Crystal & Space group & Case & Functional & Remark & Result \\
\hline
monoclinic Ba2GeP2 & #14 & - & GW (G₀W₀@r2SCAN) & - & calculated maximum bandgap in the neighbourhood of the Fermi energy 1.080 eV; calculated energy gap between occupied and unoccupied states 1.080 eV \\
orthorhombic WMo3S4Te4 & #25 & neutral tellurium vacancy (V_Te) (next to 2 Mo and 1 W), 24 atoms per supercell, pure elements as reference & LDA & doubtful: it includes the strain energy of another functional's geometry & energy of formation 3.01 eV \\